DFT results

* NbZrN2 in C2/m: PET-OMat-S (machine-learned potential) bulk modulus K 257 GPa
* V3Te4Se2 in P3m1: TM (remark: doubtful: it includes the strain energy of another functional's geometry) enthalpy of formation -0.5 eV atom⁻¹
* C12H8Br2AgN4 in P-1: N12 (remark: doubtful: a missing or small moment may come from starting with too little spin, or none) DOS near EF (about ±0.4 eV) 0.104 states/eV per atom
* Pt2In in P6_3/mmc, same cell size and shape as Ni2In: optB88-vdW DOS near EF (about ±0.2 eV) 0.255 states/eV per atom